Computed values

ωB97X-D3(BJ) predicts that the vapor-phase conversion of ZrCl4 to Zr(N(CH3)2)Cl3 by protonolysis with HN(CH3)2 (byproduct HCl) has a Zr-N bond length in the first product (bond formed by the reaction) of 1.97 Å, a Zr–N Mayer bond order in the first product (new bond) of 1.11, a partial atomic charge (Hirshfeld) on Zr in product 1 of 0.63 e, a r_H–Cl (new bond in product 2) of 1.28 Å and a Mayer bond order of the second product's new hydrogen–chlorine bond of 0.99.
ωB97X-D3(BJ) gives the transition state of the gas-phase protolysis Zr(N(CH3)2)4 + CH3OH → Zr(N(CH3)2)3(CH3O) + HN(CH3)2 (via the spin-singlet route) a length of the breaking Zr–N bond of 2.22 Å, an order of the breaking zirconium-nitrogen bond from Mayer analysis of 0.61, a length of the breaking H–O bond of 1.08 Å, an order of the breaking hydrogen-oxygen bond from Mayer analysis of 0.66, a r(Zr–O) for the bond being formed of 2.34 Å and a MBO of the forming Zr–O bond of 0.38.